Simulation summary

compound & space group & functional & bulk modulus K [GPa] \\
\hline
Zn4SeTe2S & Cm & PET-OMat-S (machine-learned potential) & 51 \\
Ga2AlB2P5 & Cm & PET-OMAD-S+D3(BJ) (machine-learned potential) & 109 \\
Sr2MgNiIn6 & P-3m1 & SevenNet-0 (machine-learned potential) & 39 \\
PdNi6 & R-3m & GGA-PBEsol & 223 \\